Computed values

crystal  symmetry  case  method  density of states N(E) averaged over approximately E<sub>F</sub> ± 0.4 eV [states/eV per atom]
Ti5Te4  I4/m  Br substituting for Te, 1 in 12  BEEF-vdW  0.887